{"formula": "the aqueous cleavage of the Si-Ge bond of SiH2(GeH3)-GeH3 (a cluster model of SiGe) by HF2⁻", "case": "2 further explicit waters, etchant at 1 mol/L, associative path", "xc": "PBE0-D3(BJ)/SMD//B3LYP-D4", "remark": "this method missed its lab check; ωB97M-V's barriers for Ge and SiGe are far above those from measured etch rates", "Gibbs energy of activation at 25 °C taken as the largest increase from the reactants or any preceding minimum [kJ/mol]": 93.2, "log10 of the per-bond transition state theory rate in s⁻¹ at 25 °C in 1 M etchant": -3.5}
{"formula": "aqueous-phase reaction of H₃PO₄, aided by H₃O⁺, with the silicon nitride model compound SiF₃-N(SiH₃)₂ to break the Si–N bond", "case": "3 further explicit waters, etchant at 1 mol/L, its parts already together, associative path", "xc": "PBE0-D3(BJ)/SMD//B3LYP-D4", "remark": "this method missed its lab check; ωB97M-V's Si-N barriers are far below those from measured etch rates", "Gibbs energy of activation at 25 °C taken as the largest increase from the reactants or any preceding minimum [kJ/mol]": 44.9, "log₁₀(k_TST/s⁻¹) per bond (25 °C, [preassociated etchant] = 1 M)": 4.9}
{"formula": "wet etching of the Si-N bond of Si(NH₂)₂-NH in ring cluster Si(NH₂)₂NH(SiH₂NH)₃ (silicon nitride model) by water", "case": "3 further explicit waters, in pure water, associative path", "xc": "LC-ωPBE-D3(BJ)/SMD//B3LYP-D4", "remark": "this method missed its lab check; ωB97M-V's Si-N barriers are far below those from measured etch rates", "Gibbs energy of activation at 25 °C taken as the largest increase from the reactants or any preceding minimum [kJ/mol]": 79.2, "log10 of the pseudo-first-order Eyring rate constant per bond in s⁻¹ at 25 °C in pure water": -1.1}
{"formula": "splitting of Sn(OH)-OSnOH (SnO model cluster) at the Sn–O bond by H₂O₂ (its O–O bond remaining unbroken) under aqueous conditions", "case": "3 further explicit waters, etchant at 1 mol/L, a second alternative to the lowest path found, a path on which the metal first binds the new group", "xc": "PBE0-D3(BJ)/SMD//B3LYP-D4", "remark": "this method missed its lab check; the metal has fewer neighbors than in many solids, so may react far more easily than its film; the metal may hold too few waters; ωB97M-V's barriers on metals are below measured ones; forms with a further bridge, which can be much lower, were left out", "Gibbs energy of activation at 25 °C taken as the largest increase from the reactants or any preceding minimum [kJ/mol]": 45.2}
{"formula": "the aqueous cleavage of the Si-H bond of Si(OSiH3)2(SiH3)-H (a cluster model of silicon's native oxide) by OH⁻ with N(CH3)4⁺", "case": "3 further explicit waters, etchant at 1 mol/L, its parts already together, associative path", "xc": "LC-ωPBE-D3(BJ)/SMD//B3LYP-D4", "remark": "this method missed its lab check", "Gibbs energy of activation at 25 °C taken as the largest increase from the reactants or any preceding minimum [kJ/mol]": 34.2, "log₁₀(k_TST/s⁻¹) per bond (25 °C, [preassociated etchant] = 1 M)": 6.8}
{"formula": "oxidation of the Si-C linkage of Si(OH)₂F-CH₂SiH₃ (a SiC or SiCO cluster model) by H₂O₂ and F⁻ anion in aqueous solution", "case": "3 further explicit waters, etchant at 1 mol/L, its parts already together, multistep oxidation", "xc": "ωB97M-V/SMD//B3LYP-D4", "remark": "this method missed its lab check; probably too high, as this functional overestimates saddles with a long O-O bond", "Gibbs energy of activation at 25 °C taken as the largest increase from the reactants or any preceding minimum [kJ/mol]": 141.5, "log₁₀(k_TST/s⁻¹) per bond (25 °C, [preassociated etchant] = 1 M)": -12.0}
{"formula": "reaction of SiH(OH)₂-NHSiH₃ (Si3N4 cluster model) with two HF in water to break the Si–N bond", "case": "3 further explicit waters, etchant at 1 mol/L, its parts already together, associative path", "xc": "r2SCAN-D4/SMD//B3LYP-D4", "remark": "this method missed its lab check; ωB97M-V's Si-N barriers are far below those from measured etch rates", "Gibbs energy of activation at 25 °C taken as the largest increase from the reactants or any preceding minimum [kJ/mol]": 42.2, "log₁₀(k_TST/s⁻¹) per bond (25 °C, [preassociated etchant] = 1 M)": 5.4}
{"formula": "breaking of the Ti-O bond in a cluster model of TiO₂, Ti(OH)₃-OTi(OH)₃, on reaction with H₃PO₄ in the aqueous phase", "case": "1 further explicit water, etchant at 1 mol/L, an alternative to the lowest path found, a path on which the metal first binds the new group", "xc": "ωB97M-V/SMD//B3LYP-D4", "remark": "this method missed its lab check; the metal has fewer neighbors than in many solids, so may react far more easily than its film; the metal may hold too few waters; ωB97M-V's barriers on metals are below measured ones; forms with a further bridge, which can be much lower, were left out", "Gibbs energy of activation at 25 °C taken as the largest increase from the reactants or any preceding minimum [kJ/mol]": 50.6}